Task: estimate the vdW-DF-cx result for hexagonal Ga3AlB2N6 (P-6m2, No. 187).
Answer: mean electron mass 0.81 electron masses

Task: estimate the DFT (PBE) result for 24R-SiC (R3m) (+0.75% uniaxial strain along [11-20]).
Answer: mean electron mass 0.45 electron masses
As measured, unstrained SiC (α, wurtzite, P63mc) has an electron mass of 0.6 m_e.

Task: estimate the mBJ result for tetragonal Cs3Ca2Cl7 (I4/mmm, No. 139).
Answer: mean electron mass 0.95 electron masses

Task: estimate the rev-vdW-DF2 result for rhombohedral MgGeSn2O6 (R3, No. 146) (remark: doubtful).
Answer: mean electron mass 1.37 electron masses

Task: estimate the RPBE result for W3MoO12 (I4mm) (at 6 GPa) (remark: doubtful: the gap is so narrow that the bands may be inverted).
Answer: mean electron mass 0.23 electron masses

Q: What does DFT (PBE) give for orthorhombic LaHfNO2 (Pmma, No. 51)?
A: The mean electron mass is 0.58 electron masses.

Q: What does DFT (PBEsol) give for Cd2GeSiO6 (R3)?
A: The mean electron mass is 0.24 electron masses.

Q: What does DFT (PBE) give for monoclinic GeCSe4 (Cc, No. 9)?
A: The mean electron mass is 1.28 electron masses.

Task: estimate the r2SCAN+rVV10 result for tetragonal lithium tetraiodoaluminate (P-4m2, No. 115).
Answer: mean electron mass 0.21 electron masses

Task: estimate the DFT-LDA result for orthorhombic ordered ZnSe0.25Te0.75 (Pmm2, No. 25).
Answer: mean electron mass 0.09 electron masses

Task: estimate the DFT (PBEsol) result for hexagonal NaZnP (P6_3mc, No. 186).
Answer: mean electron mass 0.11 electron masses

Q: What does DFT-LDA give for GaBAl4N6 (Cm)?
A: The mean electron mass is 0.37 electron masses.

Q: What does DFT-LDA give for orthorhombic ordered Mg0.5Hg0.5F2 (Cmmm, No. 65)?
A: The mean electron mass is 0.47 electron masses.

Q: What does r2SCAN meta-GGA give for a 2D sheet of ordered W0.5Mo0.5Se2 (+2% equibiaxial in-plane strain)?
A: The mean electron mass is 0.37 electron masses.

Task: estimate the DFT (PBEsol) result for orthorhombic CsCu2Br3 (Cmcm, No. 63) (uniaxial strain ∥ [010]: -1%).
Answer: mean electron mass 0.31 electron masses

Task: estimate the DFT (PBE) result for Sn2CO6 (C222).
Answer: mean electron mass 0.41 electron masses